Simulation summary

compound & symmetry & system & theory & remark & E$_{vac}$ − E$_{CBM}$ [eV] \\
\hline
Al$_2$Si$_2$O$_7$ & - & slab cut parallel to the (010) plane, ≈12-Å-thick layer, indices in the ordered crystal's lattice basis & HSE & - & 2.35 \\
CeH₂P₂O₆ & P3̄m1, No. 164 & sheet, 2 layers thick & TM & - & 5.25 \\
In3Ga2P3Sb2 & Cm & (010) surface, 8.4 Å film & HISS & - & 3.76 \\
LaSe$_2$ (lanthanum diselenide) & Immm & (100) surface plane, 8.6-Å-thick slab & HSE & - & 3.65 \\
Tl$_2$O$_2$ClBr & Pmm2 & ultrathin sheet, 1 monolayer & rVV10 & doubtful & 6.80 \\
GdVO4 & I41/amd & (100) surface, 7.2 Å film & HSE12s & - & 3.75 \\
ZrKSe$_2$F(010) slab & P2$_1$/m & 5.7-Å-thick slab & r²SCAN & - & 3.95 \\
MgGeN2 & I-42d & (110) surface, 8.3 Å film & r²SCAN & - & 3.31 \\
SnZrSe$_4$ & P2$_1$/m & ultrathin sheet, 1 monolayer & TASK & - & 4.90 \\
CuAlSe$_2$ (copper aluminum selenide) & R3m & (11$\bar{2}$0) surface plane, 7.9-Å-thick slab & r²SCAN & - & 3.96 \\
MgCaF$_4$ & - & slab cut parallel to the (001) plane, ≈8-Å-thick layer, indices in the ordered crystal's lattice basis & r²SCAN & - & 1.01 \\
HgCu$_2$GeS$_2$Te$_2$(110) slab & Fmm2 & 14.5-Å-thick slab & LDA & doubtful: the cells may differ in a second way, such as a distortion that only some of them made, so their differences needn't come from the stated change & 5.02 \\